Calculated properties

Crystal & Symmetry & Case & Method & Remark & Formation enthalpy [eV per atom] \\
\hline
Ti$_2$Ta$_2$CN & Cmmm & periodic 1/1 multilayer & PET-OMat-S (machine-learned potential) & - & -0.84 \\
ScTlSeS & P2/m & 1 + 1 superlattice & DFT-PBE & - & -1.30 \\
Co2Pd2BiSbAs2 & Pmm2 & 1 + 1 superlattice & DFT-PBEsol & - & -0.20 \\
TaSnS$_2$ & P6$_3$/mmc & - & rSCAN & doubtful: it includes the strain energy of another functional's geometry & -0.95 \\
CoPdNi$_2$Ge$_2$Si$_2$ & Pm & periodic 2/2 multilayer & PET-OMat-S (machine-learned potential) & - & -0.39 \\
Mg$_3$Zn$_3$SSe$_5$ & Cm & periodic 1/1 multilayer & PET-OMat-S (machine-learned potential) & - & -0.98 \\
Cs$_2$HgPbF$_6$ & P4/mmm & periodic 1/1 multilayer & DFT-PBE & - & -2.26 \\
AgCuSn & I4/mmm & - & LAK & doubtful: it includes the strain energy of another functional's geometry & 0.20 \\